Q: What does HSEsol give for the (001) surface of LiPoO2Br in P21/m (slab thickness = 14.4 Å)?
A: The conduction band minimum below the vacuum level is 3.8 eV.

Task: estimate the r2SCAN result for a (110) thin film of Na2KP (film thickness ~8 Å, plane indexed on the ordered lattice).
Answer: conduction band minimum below the vacuum level 2.7 eV

Task: estimate the r2SCAN result for the (11-20) surface of LaAuGe in P-6m2 (4.4 Å film).
Answer: surface energy per unit area 1.2 J/m²

Task: estimate the HSE06 result for ZnPrSbO in P4/nmm.
Answer: largest atomic spin magnetic moment 1.893 μB

Q: What does HSEsol give for a (11-20) thin film of PdCo2La6 (~14 Å slab cut parallel to {10-10} of the hexagonal parent structure, with Y occupying the outermost La sites)?
A: The calculated bandgap energy is 0.0 eV.

Task: estimate the HSE06 result for a neutral vacancy on the In sublattice (site 2 of 3) in In8RhSc2 in P4/mmm (33-atom supercell, referenced to the pure elements) (remark: doubtful: it includes the strain energy of another functional's geometry).
Answer: energy of formation 0.9 eV

Task: estimate the HSE06 result for the (100) surface of Ca2LaAu2 in P4/mbm (11.8 Å film).
Answer: work function Φ 3.0 eV

Q: What does PBEsol give for O substituting for C in Si5C in P-6m2 (16.7% O)?
A: The mean density of states in a window of roughly ±0.4 eV centred on EF is 0.163 states/eV per atom.

Q: What does PBEsol give for the (100) surface of NiIrBaAs2 in I-4m2 (slab thickness = 6.0 Å)?
A: The surface energy per unit area is 0.9 J/m².

Q: What does LDA give for substitutional Cl on the S site in Y2SiS in I41/amd (6.25% Cl-doped)?
A: The mean density of states in a window of roughly ±0.4 eV centred on EF is 0.246 states/eV per atom.

Task: estimate the HSE06 result for a neutral vacancy on the As sublattice (site 2 of 3) in Al8P2As3Sb3 in Cm (32 atoms/cell) (remark: doubtful).
Answer: total magnetic moment per cell 0.500 μB and largest atomic spin magnetic moment 0.050 μB

Task: estimate the r2SCAN result for the (100) surface of RuMoNb6 in I4/mmm (slab thickness = 9.1 Å).
Answer: mean nearest-neighbour (NN) spacing 2.703 Å, distance between the top and bottom atomic planes of the slab 6.841 Å and shortest interatomic contact 2.596 Å

Q: What does LDA give for MoY3C3 in Cmcm?
A: The mean density of states in a window of roughly ±0.4 eV centred on EF is 0.419 states/eV per atom.

Q: What does PBEsol+SOC give for TbB6 in Pm-3m?
A: The mean density of states in a window of roughly ±0.2 eV centred on EF is 0.948 states/eV per atom, the largest atomic spin magnetic moment is 5.470 μB and the max. abs. orbital moment on a single atom is 2.047 μB.

Q: What does r2SCAN give for a neutral vacancy on the Zn sublattice (site 1 of 7) in ordered Mg0.125Zn0.875O in Cm (32 atoms/cell)?
A: The mean outward relaxation of the nearest neighbours around the defect is 0.177 Å and the largest displacement of a host atom is 0.231 Å.

Task: estimate the HSE06 result for a neutral vacancy on the Si sublattice (next to 4 Si and 8 Ti) in V2Ti3ZrSi6 in Pm (24 atoms/cell).
Answer: mean density of states in a window of roughly ±0.4 eV centred on EF 0.489 states/eV per atom

Q: What does HSE06 give for a neutral vacancy on the H sublattice (site 1 of 2) in Rb2H2SeO2Cl4 in Cmc21 (44-atom supercell, referenced to the pure elements) (remark: doubtful: it includes the strain energy of another functional's geometry)?
A: The energy of formation is 3.1 eV.

Q: What does r2SCAN give for substitutional In on the Si site in MnP-type palladium monosilicide (substituted fraction x = 1/16) (remark: doubtful: the k-mesh, or the interpolation on it, may be too coarse)?
A: The cell length a is 5.635 Å, the unit cell dimension b is 3.448 Å and the unit-cell parameter c is 6.185 Å.

Q: What does PBE0 give for substitutional Bi on the Te site (site 6 of 6) in ordered Mg0.5Cd0.5Te in Pmm2 (8.33% Bi-doped) (remark: doubtful)?
A: The calculated largest spacing between adjacent energy levels near the Fermi level is 1.094 eV.

Task: estimate the PBEsol result for a (001) thin film of InAg2 (~12 Å thick ({0001} of the parent hexagonal lattice), outermost In replaced by Au) (remark: doubtful).
Answer: mean density of states in a window of roughly ±0.2 eV centred on EF 0.375 states/eV per atom

Task: estimate the HISS+SOC result for the (001) surface of Ba3Si2As4 in C2/c (slab thickness = 6.5 Å) (remark: doubtful: it includes the strain energy of another functional's geometry).
Answer: surface energy per unit area 0.4 J/m²

Q: What does vdW-DF2 give for a neutral vacancy on the Ga sublattice (12-fold site) in Ga5FeU in P4/mmm (28 atoms/cell)?
A: The mean density of states in a window of roughly ±0.4 eV centred on EF is 0.953 states/eV per atom, the degree of spin polarisation around EF is 23.22 %, the total magnetic moment per cell is 6.008 μB and the largest atomic spin magnetic moment is 1.623 μB.

Task: estimate the MVS result for the (110) surface of ordered PdIn0.5Ga0.5 in P4/mmm (slab thickness = 8.7 Å).
Answer: mean density of states in a window of roughly ±0.2 eV centred on EF 0.355 states/eV per atom

Q: What does r2SCAN give for a neutral O vacancy in LaAuOS in Cmme (32-atom cell) (remark: doubtful: the moment doesn't fit the electron count, so bands are partly filled on this k-mesh)?
A: The total magnetic moment per cell is 0.673 μB and the largest atomic spin magnetic moment is 0.036 μB.

Q: What does r2SCAN give for Fe substituting for Si in Hf5Si3 in P63/mcm (1 in 12)?
A: The cell length a is 7.854 Å, the unit-cell parameter c is 5.510 Å, the average of the 11 shortest interatomic distances from the doping site is 2.856 Å and the volumetric strain based on volume per atom is 0.256 %.

Task: estimate the PBEsol result for a (100) film of NbNiAs (about 9 Å thick).
Answer: mean density of states in a window of roughly ±0.2 eV centred on EF 0.723 states/eV per atom

Task: estimate the r2SCAN result for the (100) surface of IrY3O in Cmcm (slab thickness = 3.7 Å) (remark: doubtful).
Answer: mean density of states in a window of roughly ±0.2 eV centred on EF 0.774 states/eV per atom

Q: What does HSE06 give for Mn substituting for Fe (10-fold site) in Fe6B2Si in Immm (1 in 24) (remark: doubtful: it includes the strain energy of another functional's geometry)?
A: The substitution energy E_sub is 0.4 eV.

Q: What does LDA give for the (110) surface of Heusler GaNi2Ti in Fm-3m (slab thickness = 8.2 Å) (remark: doubtful: it includes the strain energy of another functional's geometry)?
A: The surface energy per unit area is 2.1 J/m².

Q: What does r2SCAN give for Sc3As2S in C2/c?
A: The ΔEf is -1.8 eV per atom.

Task: estimate the PBEsol result for a (001) thin film of Ti3Sc (~9 Å thick ({0001} of the parent hexagonal lattice), outermost Sc replaced by Y).
Answer: mean density of states in a window of roughly ±0.2 eV centred on EF 1.409 states/eV per atom

Task: estimate the HSE06 result for the (100) surface of YCoRuGe2 in I-4m2 (8.1 Å film).
Answer: mean density of states in a window of roughly ±0.2 eV centred on EF 0.387 states/eV per atom